Computed values

HSE06 hybrid DFT run on RbLu2F7 [P-31c] finished: calculated band gap = 9.2 eV
r2SCAN meta-GGA run on CrTiO3 [R3c] finished: calculated band gap = 0.0 eV
DD-r2SCANH with spin-orbit coupling run on Rb2Li5B7O14 [Ama2] finished: calculated band gap = 8.6 eV
HSEsol run on Cs2SbBr6 [Fm-3m] finished: calculated band gap = 0.0 eV